First-principles data

DFT (PBEsol) gives a (110)-oriented cubic UAs surface in Pm$\bar{3}$m, no. 221 (12.2 Å thick) a work function Φ of 3.6 eV. r2SCAN meta-GGA predicts that a substitutional silver impurity at the lead site in a sheet of PbFAt (1 in every 8 substituted) (remark: doubtful) has a work function Φ of 5.8 eV. r2SCAN meta-GGA gives a (10-11) film of Ba2Sr7 (about 10 Å thick ({811} on the underlying cubic axes), with Ca for the outermost Sr) a work function Φ of 2.6 eV. r2SCAN+SOC gives a (11$\bar{2}$0)-oriented trigonal CuPd$_{2}$Mg$_{6}$ surface in P$\bar{3}$m1, no. 164 (4.6 Å thick) a work function Φ of 3.4 eV. BEEF-vdW gives the (110) surface of Hf3SiC in Cmcm (9.7 Å film) a work function Φ of 3.8 eV. r2SCAN+SOC gives a (110)-oriented tetragonal CuPt$_{4}$ surface in I4/m, no. 87 (12.9 Å thick) a work function Φ of 5.3 eV. vdW-DF3-opt1 gives a (100)-oriented monoclinic W$_{8}$Ta$_{2}$Ti surface in C2/m, no. 12 (15.6 Å thick) a work function Φ of 4.2 eV. r2SCAN meta-GGA predicts that the (100) surface of Hf2IrSi2 in P4/mbm (9.3 Å film) has a work function Φ of 4.0 eV. optPBE-vdW gives the (001) surface of Ta5Ru6Pt in Immm (6.3 Å film) a work function Φ of 4.9 eV. mBEEF gives a (100)-oriented monoclinic Zn$_{2}$Pd$_{3}$Pt$_{2}$ surface in C2/m, no. 12 (13.1 Å thick) a work function Φ of 4.8 eV. HSE06 hybrid DFT predicts that a (11$\bar{2}$0)-oriented hexagonal ordered YTe$_{0.5}$S$_{0.5}$ surface in P6$_{3}$/mmc, no. 194 (10.0 Å thick) has a work function Φ of 2.8 eV. HSE06 hybrid DFT predicts that Se substituting for S (next to 2 Mn and 1 Ta) in a sheet of TaMn2S6 (1 in 18) (remark: doubtful: this k-mesh is coarse for a metal) has a work function Φ of 5.2 eV. r2SCAN meta-GGA predicts that a film, in (100) orientation, of GaInPd$_{2}$Ca (about 9 Å thick, orientation given in the ordered crystal's axes, with aluminum in place of the outermost gallium) has a work function Φ of 3.9 eV. HSE06 hybrid DFT predicts that a (100)-oriented tetragonal ordered Ta$_{0.125}$Nb$_{0.875}$ surface in I4/mmm, no. 139 (4.6 Å thick) has a work function Φ of 4.5 eV. r2SCAN meta-GGA predicts that a (10$\bar{1}$0)-oriented hexagonal CuZr$_{6}$Te$_{2}$ surface in P$\bar{6}$2m, no. 189 (19.7 Å thick) has a work function Φ of 3.6 eV. r2SCAN meta-GGA predicts that a film, in (010) orientation, of ordered Sr$_{0.5}$Ca$_{0.5}$Ga (about 8 Å thick, orientation given in the ordered crystal's axes, with magnesium in place of the outermost calcium) has a work function Φ of 3.0 eV.